Computed values

Task: estimate the DFT (PBE) result for a nanosheet of ZrSnS₂Se₂ (-1.5% in-plane biaxial strain) (remark: doubtful).
Answer: work function 5.8 eV

Task: estimate the WC result for a nanosheet of SnSSe (constrained to the MoSSe lattice) (remark: doubtful).
Answer: work function 5.2 eV

Q: What does HSE06 hybrid DFT give for a sheet of AuInSe2 (remark: doubtful)?
A: The work function is 4.2 eV.

Q: What does DFT (PBEsol) give for a sheet of TaSnTe4 (+2% biaxial strain in its plane)?
A: The work function is 5.1 eV.

Task: estimate the PW91 result for a nanosheet of C (carbon) (uniaxially strained in-plane by +0.5%, normal to a shortest lattice vector).
Answer: work function 4.5 eV

Task: estimate the DFT (PBE) result for a nanosheet of In₂Te₃ (indium sesquitelluride).
Answer: work function 5.4 eV

Task: estimate the DFT (PBE) result for a nanosheet of Nb₂ReMoS₈.
Answer: work function 5.8 eV

Q: What does DFT (PBEsol) give for a sheet of HfTe2?
A: The work function is 4.8 eV.

Task: estimate the DFT (PBEsol) result for a nanosheet of ordered Hf₀.₅Ti₀.₅SeTe (+1% in-plane biaxial strain) (remark: doubtful).
Answer: work function 5.0 eV

Q: What does DFT (PBEsol) give for a sheet of Cd2AsBr (remark: doubtful)?
A: The work function is 4.8 eV.

Q: What does DFT (PBE) give for a nanosheet of ordered HfS₀.₇₅Te₀.₇₅Se₀.₅ (-1% in-plane biaxial strain)?
A: The work function is 5.0 eV.

Task: estimate the HSE06 hybrid DFT result for a nanosheet of CuO (copper monoxide) (constrained to the SnO lattice) (remark: doubtful: this k-mesh is coarse for a metal).
Answer: work function 6.2 eV

Task: estimate the DFT-LDA result for a nanosheet of GeSb₂S₄ (remark: doubtful).
Answer: work function 6.0 eV

Q: What does PBE+SOC give for a sheet of MoReS2Se2 (+1.5% uniaxial strain in its plane, at right angles to a shortest lattice vector) (remark: doubtful)?
A: The work function is 4.8 eV.

Task: estimate the DFT (PBEsol) result for a nanosheet of TaSe₂ (tantalum(IV) selenide) (uniaxially strained in-plane by -1%, normal to a shortest lattice vector).
Answer: work function 5.4 eV

Task: estimate the DFT (PBEsol) result for a nanosheet of SnSeTe.
Answer: work function 5.1 eV